Simulation summary

compound; space group; theory; mean Bader charge on erbium atoms [e]; mean Bader charge on rhodium atoms [e]; mean Bader charge on germanium atoms [e]
Rh4Er5Ge10; P4/mbm; r2SCAN; 1.63; -1.01; -0.41